According to r2SCAN+rVV10, the band of the twist of CH2 bonded to C and N (3 modes per cell) at the reacting site after the step N-H* + Hf(NEtMe)4 → N-Hf(NEtMe)3* + HNEtMe on α-cristobalite SiO₂(101) at a coverage of 4.9 NH₂ nm⁻² (supercell cross-section 1.6 nm²) (remark: one of several forms of this termination; the product may have lower forms) has a contribution of the assigned motion to the band of 64 %.
According to r2SCAN+rVV10, the band of the torsion of OH bonded to Hf (mixed with the bend of OH bonded to Hf; the higher in wavenumber of 2 such; one mode per cell) at the reacting site after the step O-H* + HfI4 → O-HfI3* + HI on hydroxylated m-HfO₂(1̄11) with 2.3 terminal and 2.3 bridging OH groups per nm² (supercell cross-section 1.3 nm²) (remark: the product may have lower forms) has a contribution of the assigned motion to the band of 63 %.
According to r2SCAN+rVV10, the band of the umbrella of SiH3 bonded to N (mixed with the antisymmetric deformation of SiH3 bonded to N; one mode per cell) at the reacting site after the step N-H* + SiH3(NiPr2) → N-SiH3* + HNiPr2 on β-Si₃N₄(0001) with 6.0 NH₂/nm² and 6.0 NH/nm² (supercell cross-section 1.5 nm²) (remark: the product may have lower forms) has a contribution of the assigned motion to the band of 64 %.
According to r2SCAN+rVV10, the band of the rock of SiH3 bonded to Si (mixed with the motion of the slab's own bonds; 2 modes per cell) at the reacting site after the step SiH3Cl(g) → SiH3* + Cl* (at two bonded surface atoms (bare Si and bare Si)) on Si(110) surface with all other sites capped by H (supercell cross-section 1.3 nm²) (remark: the product may have lower forms) has a contribution of the assigned motion to the band of 67 %.
According to r2SCAN+rVV10, the band of the bend of OH bonded to two Al (mixed with the bend of OH bonded to two Al and Hf; the lower in wavenumber of 2 such; 3 modes per cell) at the reacting site after the step O-H* + HfI4 → O-HfI3* + HI on surface-hydroxylated α-Al₂O₃(0001) with bridge-bonded OH at an areal density of 15.3 nm⁻² (supercell cross-section 1.4 nm²) (remark: the product may have lower forms) has a contribution of the assigned motion to the band of 71 %.